Calculated properties

Q: What does r2SCAN+rVV10 give for the band of the antisymmetric C-H stretch of CH3 bonded to Si (4 modes per cell) at the reacting site before the step O-H* + O-SiMe2(NMe2)* → (O)2SiMe2* + HNMe2 (earlier: SiMe2(NMe2)2 binds at O-H and loses NMe2 as HNMe2) on hydroxylated α-Al₂O₃(0001) (15.3 bridging OH/nm²) (cell covering 1.4 square nanometres) (remark: not checked against measurements)?
A: The infrared intensity (per cell, field normal to the surface) is 11 km/mol.

Q: What does r2SCAN+rVV10 give for the band of the O-H stretch of OH bonded to two Zn (one mode per cell) at the reacting site after the step O-H* + O-AlMe2* → (O)2AlMe* + CH4 (earlier: AlMe3 monomer binds at O-H and loses Me as CH4) on amorphous InGaZnO4 with 6.9 OH per nm² (1.2 nm² cell) (remark: not checked against measurements; one small patch, and a learned potential made the glass; noisy force constants; the product may have lower forms)?
A: The infrared intensity (per cell, field normal to the surface) is 15 km/mol.

Q: What does rev-vdW-DF2 give for the band of the rock of CH3 bonded to Si (the highest in wavenumber of 3 such; 3 modes per cell) at the reacting site after the step O-H* + SiMe3(NMe2) → O-SiMe3* + HNMe2 on hydroxylated bixbyite Y2O3(111), with 3.1 bridging OH per nm² (1.9 nm² cell) (remark: not checked against measurements; the product may have lower forms)?
A: The infrared intensity (per cell, field normal to the surface) is 9.5 km/mol.

Task: estimate the DFT-PBEsol result for the band of the N-C stretch of CH3 bonded to N (mixed with the C-C stretch of CH3 bonded to C; the lower in wavenumber of 2 such; one mode per cell) at the reacting site before the step N-Hf(NH2)(NEtMe)2* + NH3 → N-Hf(NH2)2(NEtMe)* + HNEtMe (earlier: Hf(NEtMe)4 binds at N-H and loses NEtMe as HNEtMe, then NH3 replaces the grafted group's NEtMe with NH2, releasing HNEtMe) on β-Si3N4(0001) with 6.0 NH2 and 6.0 NH per nm² (1.5 nm² cell) (remark: not checked against measurements).
Answer: infrared intensity (per cell, field normal to the surface) 12 km/mol